DFT results

InLiO, thin (110)-oriented layer, ~9 Å thick, indexed on the ordered crystal's axes by GGA-PBEsol → WF 4.19 eV